Simulation summary

r2SCAN meta-GGA run on low-density amorphous InGaZnO4 (5.24 g/cm³), Zn atom (bonded to 4 O at 1.92 to 2.09 Å), undefected host, quenched structure no. 4 (remark: such values missed their lab check; a learned potential made the glass) finished: ⁶⁷Zn quadrupolar coupling constant C_Q = 19.1 MHz, quadrupolar asymmetry = 0.71
optB88-vdW//rev-vdW-DF2 run on the reaction AlCl3* → AlCl2* + Cl* on Mo(321) (remark: the same calculation in rev-vdW-DF2 missed its lab check; it probably has a faster way to split) finished: energy barrier for the surface reaction from the adsorbed initial state = 0.15 eV, ETS − E(gas-phase reactant) = -3.29 eV